First-principles data

Calculations on the Y₂Pd₆B (0001) surface [R3̄m] (4.6 Å thick) with r2SCAN yield a mean nearest-neighbor separation of 2.296 Å, a distance between the top and bottom atomic planes of the slab of 2.362 Å and a shortest interatomic distance of 2.131 Å.